Calculated properties

PBEsol+DMFT predicts that As_{Te} (4-fold site) in trigonal Cr4VTe8 (P-3m1, #164) (sublattice concentration 1/16) has a largest lasting magnetic moment of any d shell in the paramagnetic regime of 3.255 Bohr magnetons and a highest instantaneous on-site magnetic moment of the d electrons of 3.498 Bohr magnetons. PBEsol+DMFT gives Fe substituting for Ge in β-Ge3N4 (P63/m) (1 in 18) a largest lasting magnetic moment of any d shell in the paramagnetic regime of 3.722 Bohr magnetons and a highest instantaneous on-site magnetic moment of the d electrons of 3.864 Bohr magnetons. PBEsol+DMFT predicts that neutral Cu_{Ca} in tetragonal Ca2CuN2 (I4/mmm, #139) (simulation box of 25 atoms) has a largest lasting magnetic moment of any d shell in the paramagnetic regime of 0.003 Bohr magnetons and a highest instantaneous on-site magnetic moment of the d electrons of 0.373 Bohr magnetons. PBEsol+DMFT gives tetragonal Sr2CuO2ClBr (I4mm, #107) a largest lasting magnetic moment of any d shell in the paramagnetic regime of 0.812 Bohr magnetons and a highest instantaneous on-site magnetic moment of the d electrons of 0.922 Bohr magnetons. PBEsol+DMFT predicts that hexagonal TaNbV2N4 (P-6m2, #187) has a largest lasting magnetic moment of any d shell in the paramagnetic regime of 0.120 Bohr magnetons and a highest instantaneous on-site magnetic moment of the d electrons of 1.696 Bohr magnetons. PBEsol+DMFT predicts that B substituting for N (site 1 of 5) in Ti3Cr3CN5 (P3m1) (1 in 20) (remark: not the ground state) has a largest lasting magnetic moment of any d shell in the paramagnetic regime of 2.800 Bohr magnetons and a highest instantaneous on-site magnetic moment of the d electrons of 3.040 Bohr magnetons. PBEsol+DMFT predicts that tetragonal Mo3Cr(110) (P4/mmm, #123) (8.7 Å thick film) has a largest lasting magnetic moment of any d shell in the paramagnetic regime of 0.530 Bohr magnetons, a highest instantaneous on-site magnetic moment of the d electrons of 2.135 Bohr magnetons and a quasiparticle mass renormalization of 1.248. PBEsol+DMFT predicts that neutral V_{Co} in hexagonal WMoIr3Co3 (P-6m2, #187) (simulation box of 24 atoms) has a largest lasting magnetic moment of any d shell in the paramagnetic regime of 0.384 Bohr magnetons and a highest instantaneous on-site magnetic moment of the d electrons of 1.768 Bohr magnetons. PBEsol+DMFT gives monoclinic Mn3Ga2Al (P2/m, #10) a largest lasting magnetic moment of any d shell in the paramagnetic regime of 2.738 Bohr magnetons and a highest instantaneous on-site magnetic moment of the d electrons of 3.096 Bohr magnetons. PBEsol+DMFT predicts that a neutral Co-on-Zn antisite (12-fold site) in HfCo4Zn8 (C2/m) (26-atom cell) has a largest lasting magnetic moment of any d shell in the paramagnetic regime of 0.680 Bohr magnetons and a highest instantaneous on-site magnetic moment of the d electrons of 1.523 Bohr magnetons. PBEsol+DMFT gives hexagonal W3Co2Al3 (P-62m, #189) a largest lasting magnetic moment of any d shell in the paramagnetic regime of 0.155 Bohr magnetons, a highest instantaneous on-site magnetic moment of the d electrons of 1.460 Bohr magnetons and a quasiparticle mass renormalization of 1.124. PBEsol+DMFT predicts that a neutral Co vacancy in Ru2CoNi2Al3 (R3m) (32-atom cell) has a largest lasting magnetic moment of any d shell in the paramagnetic regime of 1.742 Bohr magnetons and a highest instantaneous on-site magnetic moment of the d electrons of 1.957 Bohr magnetons. PBEsol+DMFT gives orthorhombic Ni2Si (Pmmn, #59) a largest lasting magnetic moment of any d shell in the paramagnetic regime of 0.038 Bohr magnetons and a highest instantaneous on-site magnetic moment of the d electrons of 0.978 Bohr magnetons. PBEsol+DMFT gives Ag_{Cu} in tetragonal NbMo4Pt2Cu (P-4m2, #115) (sublattice concentration 1/4) a largest lasting magnetic moment of any d shell in the paramagnetic regime of 0.138 Bohr magnetons and a highest instantaneous on-site magnetic moment of the d electrons of 1.786 Bohr magnetons. PBEsol+DMFT predicts that Ti_{Mn} (8-fold site) in trigonal MnFe5Ge3 (P-31m, #162) (sublattice concentration 1/4) has a largest lasting magnetic moment of any d shell in the paramagnetic regime of 2.820 Bohr magnetons and a highest instantaneous on-site magnetic moment of the d electrons of 3.131 Bohr magnetons. PBEsol+DMFT gives La_{Y} in orthorhombic YMn2PN (Cmcm, #63) (sublattice concentration 1/6) a largest lasting magnetic moment of any d shell in the paramagnetic regime of 0.956 Bohr magnetons and a highest instantaneous on-site magnetic moment of the d electrons of 2.194 Bohr magnetons.